{"compound": "La₄IrSe₂S", "space_group": "P2/m", "method": "r²SCAN+rVV10", "compression modulus [GPa]": 71}
{"compound": "KNa₂CoO₄", "space_group": "I-42m", "method": "r²SCAN+U", "E_above_hull [meV atom⁻¹]": 90, "ρ [g/cm^3]": 2.97}
{"compound": "Hf₃TaRu₂", "space_group": "P4/mmm", "method": "r2SCAN meta-GGA", "real part of the dielectric function at 633 nm": -0.32, "imaginary part of the dielectric function at 633 nm": 24}
{"compound": "Heusler Co2HfSn", "space_group": "Fm-3m", "method": "r2SCAN meta-GGA", "number of 5p electrons per tin atom in filled states": 3.1, "centroid of the occupied Sn 5p PDOS (E_F = 0) [eV]": -3.99}
{"compound": "NpCu2Ge2", "space_group": "I4/mmm", "method": "r2SCAN meta-GGA", "number of 4s electrons per germanium atom in filled states": 1.3, "centroid of the occupied Ge 4s PDOS (E_F = 0) [eV]": -9.24, "number of 4p electrons per germanium atom in filled states": 3.1, "centroid of the occupied Ge 4p PDOS (E_F = 0) [eV]": -3.44}
{"compound": "Hf₂FeIn", "space_group": "P4/mmm", "method": "r2SCAN meta-GGA", "mean atomic volume [Å³/atom]": 18.8}
{"compound": "CaP₂S₆", "space_group": "C2/c", "method": "r2SCAN meta-GGA", "pressure derivative of the band gap [meV/GPa]": -86.1, "calculated volumetric deformation potential of the energy gap [eV]": 2.16, "calculated a_V (lowest direct gap) [eV]": 2.30, "bulk modulus −V(∂P/∂V) [GPa]": 25.1}
{"compound": "Fe₃Pt₂", "space_group": "Fdd2", "method": "r2SCAN meta-GGA", "mean atomic volume [Å³/atom]": 13.8}
{"compound": "CH₆N₅NaO₃", "space_group": "C2/c", "method": "r²SCAN+SOC", "valence-band spin splitting [meV]": 0.00, "valence-band spin-splitting coefficient α [eV Å]": 0.00, "conduction-band spin splitting [meV]": 0.00, "linear spin-splitting coefficient of the conduction band [eV Å]": 0.00}
{"compound": "C20H14N2O8", "space_group": "P-1", "method": "HSE06 hybrid DFT", "calculated energy gap [eV]": 2.29}
{"compound": "Au4Zn3Al", "space_group": "I4/mmm", "method": "r2SCAN meta-GGA", "remark": "metallic, and in good metals electrons carry most of the heat", "ratio of bulk modulus to shear modulus": 6.00, "speed of longitudinal sound waves [km/s]": 3.54, "shear wave velocity [km/s]": 1.31, "mean acoustic wave velocity [km/s]": 1.48, "θ_Debye [K]": 176, "κ_ph,min [W/m·K]": 0.55}
{"compound": "Hf₂WO₄(PO₄)₂", "space_group": "Pbcn", "method": "HSE06 hybrid DFT", "calculated min. direct gap [eV]": 5.45, "calculated E_gap with SO coupling [eV]": 5.43, "calculated lowest direct energy gap with spin–orbit effects [eV]": 5.43}
{"compound": "NbW₆Mo", "space_group": "Cmmm", "method": "r2SCAN meta-GGA", "intensity reflection coefficient at 450 nm [%]": 53, "intensity reflection coefficient at 550 nm [%]": 56, "intensity reflection coefficient at 633 nm [%]": 59, "intensity reflection coefficient at 650 nm [%]": 59}
{"compound": "CaZn₂In", "space_group": "Fm-3m", "method": "r2SCAN meta-GGA", "volume-normalised absorption cross-section of a small spherical particle in water over 400–700 nm [μm²/μm³]": 15, "volume-normalised absorption cross-section of a small spherical particle in water over 700–1350 nm [μm²/μm³]": 3.3}
{"compound": "Y₂ScZrO", "space_group": "P4/mmm", "method": "r2SCAN meta-GGA", "mean interband ε″ (800–2500 nm)": 26}
{"compound": "Na₃Mn₃CrS₈", "space_group": "R-3m", "method": "r2SCAN meta-GGA", "shortest Mn–S distance [Å]": 2.41, "shortest Cr–S distance [Å]": 2.42, "shortest Na–S distance [Å]": 2.81}
{"compound": "CsRbSe₃", "space_group": "Cmc2₁", "method": "r²SCAN+rVV10", "first-neighbor distance r(Se–Se) [Å]": 2.38, "shortest Rb–Se distance [Å]": 3.42, "shortest Cs–Se distance [Å]": 3.58}
{"compound": "Hf2RhIrGe2", "space_group": "Pmc21", "system": "193Ir Mössbauer spectrum", "method": "r2SCAN meta-GGA", "Ir isomer shift relative to Ir metal [mm/s]": -0.12}
{"compound": "Sr₃GeO₅", "space_group": "I4cm", "method": "r2SCAN meta-GGA", "pressure derivative of the band gap [meV/GPa]": 26.1, "calculated volumetric deformation potential of the energy gap [eV]": -2.15, "calculated a_V (lowest direct gap) [eV]": -2.03, "bulk modulus −V(∂P/∂V) [GPa]": 82.1}
{"compound": "delta-ZnAu₂(CN)₄", "method": "r2SCAN meta-GGA", "conduction-band effective mass [m_e]": 1.50}
{"compound": "B2 TiOs", "method": "r2SCAN meta-GGA", "compression modulus [GPa]": 264}
{"compound": "Cr₂UO₆", "space_group": "P-31m", "method": "r²SCAN+U", "Cr-site μ_spin magnitude (incl. SOC) [μ_B]": 2.36}
{"compound": "C₁₅H₉NO₂", "space_group": "P-1", "method": "r²SCAN+SOC", "valence-band spin splitting [meV]": 0.00, "valence-band spin-splitting coefficient α [eV Å]": 0.00, "conduction-band spin splitting [meV]": 0.00, "linear spin-splitting coefficient of the conduction band [eV Å]": 0.00}
{"compound": "Y₂Ir₄InSi₃", "space_group": "P-4m2", "method": "r2SCAN meta-GGA", "interband ε_2 at 3 eV": 10, "interband ε_2 at 5 eV": 7.6}
{"compound": "Sr₆P₂NBr₃", "space_group": "C2/m", "method": "HSE06 hybrid DFT", "calculated min. direct gap [eV]": 2.42, "calculated E_gap with SO coupling [eV]": 2.35}
{"compound": "Rb2Se3", "space_group": "Cmc21", "method": "r²SCAN+rVV10", "mean Bader basin volume V_Bader of Rb [Å^3]": 28.6, "mean Bader basin volume V_Bader of Se [Å^3]": 36.0}
{"compound": "ErOsB2", "space_group": "Pnma", "method": "r2SCAN meta-GGA", "compression modulus [GPa]": 224}
{"compound": "C₉H₁₀ClNO₅S", "space_group": "P-1", "method": "r²SCAN+rVV10", "density of states effective mass for electrons [m_e]": 5.7, "effective density of states for electrons at T = 300 K [cm⁻³]": 3.5e+20, "energy distance from the lowest conduction band to the next [eV]": 0.02, "effective mass of holes [m_e]": 7.9, "hole DOS mass m_dh [m_e]": 6.1, "effective density of states in the valence band at 300 K [cm⁻³]": 3.8e+20}
{"compound": "La₂Mg₃Pd₂", "space_group": "C2/m", "method": "r2SCAN meta-GGA", "interband ε_2 at 3 eV": 7.8, "interband ε_2 at 5 eV": 6.4}
{"compound": "Hf4SiN3", "space_group": "P63/mmc", "method": "r2SCAN meta-GGA", "intensity reflection coefficient at 450 nm [%]": 72, "intensity reflection coefficient at 550 nm [%]": 69, "intensity reflection coefficient at 633 nm [%]": 66, "intensity reflection coefficient at 650 nm [%]": 66}
{"compound": "LaPt₃In₂", "space_group": "Pnma", "method": "r2SCAN meta-GGA", "ρλ along the worst axis [×10⁻¹⁶ Ω m²]": 47.2}
{"compound": "Ni2Se3O8", "space_group": "C2/c", "method": "r²SCAN+U", "G [GPa]": 31.5, "tensile modulus [GPa]": 77.8, "Poisson's ratio (μ)": 0.24, "ρ [g/cm^3]": 4.41, "bulk modulus −V(∂P/∂V) [GPa]": 48.6, "elastic anisotropy index Aᵁ": 0.64}